According to HSE06 (relaxed in HSE06), F on O's site in amorphous InGaZnO4 of low density (5.53 g/cm³) (at an O site originally bonded to In at 2.13 Å, In at 2.16 Å, In at 2.22 Å, In at 2.34 Å) (remark: a learned potential made the glass; not checked against measurements; one site in one model; the ion has left its site, so it's more like an interstitial near a neutral vacancy; includes a lasting rearrangement of the glass) has a trap depth E<sub>c</sub> − E<sub>t</sub> (+1/-1) of -0.06 eV.